DFT results

| compound | symmetry | expt. | theory | result |
|---|---|---|---|---|
| KAuO | I4/mmm | - | r2SCAN+U | density 6.44 g/cm^3 |
| Ag2Ti4O9 | C2/m | - | r2SCAN | density 4.92 g/cm^3; energy relative to the most stable decomposition products 20 meV atom⁻¹; E_coh 6.01 eV per atom |
| BaInIO6 | P312 | - | r2SCAN | density 5.44 g/cm^3; energy relative to the most stable decomposition products -43 meV atom⁻¹; E_coh 4.06 eV per atom |
| Ca | Im-3m | density 1.483 g/cm³ (bcc, 773 K, X-ray); Ca (Fm-3m): cohesive energy 177.8 kJ/mol, or 1.843 eV per atom (sublimation enthalpy at 298 K) | r2SCAN+rVV10 | density 1.55 g/cm^3; energy relative to the most stable decomposition products 16 meV atom⁻¹; E_coh 2.20 eV per atom; density of states at the Fermi level 1.53 per eV per atom |